HfMnNi4(111) surface (F-43m) / r²SCAN / non-dissociative N2 adsorption energy with the r2SCAN functional -1.06 eV
FeBe2(0001) surface (P3m1) / r²SCAN / non-dissociative N2 adsorption energy with the r2SCAN functional -0.72 eV
ScTiCo2Si2 (Pmn21), (011) surface / r²SCAN / non-dissociative N2 adsorption energy with the r2SCAN functional -1.27 eV
CeIr3B(001) surface (Cm) / r²SCAN / non-dissociative N2 adsorption energy with the r2SCAN functional -0.75 eV